First-principles data

r²SCAN predicts that Rb4OBr2 in I4/mmm has a formation energy per atom of -1.58 eV atom⁻¹. r²SCAN predicts that Cr2KO8Sc in P-3 has a formation energy per atom of -2.37 eV atom⁻¹. r2SCAN+rVV10 predicts that CaCsSb in P6_3/mmc has a formation energy per atom of -0.80 eV atom⁻¹. r²SCAN predicts that AgCa3Li2Sb3 in Amm2 has a formation energy per atom of -1.01 eV atom⁻¹. r2SCAN+rVV10 gives BNZn in R-3m a formation energy per atom of -0.88 eV atom⁻¹. r²SCAN gives LaOs2Si2 in I4/mmm a formation energy per atom of -0.76 eV atom⁻¹. r²SCAN gives BPt3Rb in P6/mmm a formation energy per atom of -0.22 eV atom⁻¹. r²SCAN gives Al3Ga3O13Sr4 in P-43n a formation energy per atom of -2.85 eV atom⁻¹. r²SCAN predicts that HPZr in F-43m has a formation energy per atom of -0.51 eV atom⁻¹. vdW-DF-cx predicts that TlTaS2 in P-6m2 has a formation energy per atom of -0.93 eV atom⁻¹. r²SCAN predicts that LuAgO2 in P63/mmc has a formation energy per atom of -2.47 eV atom⁻¹. r2SCAN+D4 gives B26CdN26 in P321 a formation energy per atom of -1.33 eV atom⁻¹. r²SCAN gives Mg2SnS4 in Cmmm a formation energy per atom of -1.17 eV atom⁻¹. r²SCAN gives BiF3 in Fm-3m a formation energy per atom of -2.39 eV atom⁻¹. When it is measured, the formation enthalpy is -904 kJ/mol, or -2.34 eV/atom (cubic). r2SCAN+rVV10 predicts that CS3Sr in R3c has a formation energy per atom of -0.79 eV atom⁻¹. r2SCAN+rVV10 gives ISr2Zn2 in R-3m a formation energy per atom of -0.80 eV atom⁻¹.